Computed values

We ran r²SCAN+rVV10 on ZrCl4 on the bare Ta-terminated θ-TaN(0001) surface (coverage 1.12 per nm², intact) (remark: partly dissociated, with a bond stretched by over 18%; the surface is metastable, as it has a lower form; at best metastable, as a reacted form is lower in r2SCAN+rVV10) and found that its shortest bond length between an Zr atom of the adsorbate and an Ta atom of the surface is 2.73 Å, its shortest bond length between an Cl atom of the adsorbate and an Ta atom of the surface is 2.52 Å and its largest change in zirconium-chlorine bond length on adsorption is 0.530 Å.